{"formula": "GaAl₂BSb₄", "sg": "Pm, no. 6", "xc": "r2SCAN", "volume per atom [Å³ per atom]": 26.2}
{"formula": "La₂TeSeH₂", "sg": "P6̄m2, no. 187", "xc": "PBEsol", "stiffness matrix element C13 [GPa]": 38.07, "stiffness matrix element C33 [GPa]": 142.1, "stiffness matrix element C44 [GPa]": 51.48, "Poisson's ratio from the Hill-averaged bulk and shear moduli": 0.224, "longitudinal wave velocity of the polycrystalline aggregate [km/s]": 4.593, "isotropic aggregate V_S [km/s]": 2.739}
{"formula": "Ca₂SeF₂", "sg": "I4/mmm, no. 139", "xc": "HLE17", "computed E_gap [eV]": 3.21}
{"formula": "NaN3", "sg": "C2/m", "experiment": "NaN3 (R-3m): static permittivity = 6.4", "xc": "r2SCAN", "static dielectric constant κ": 4.6}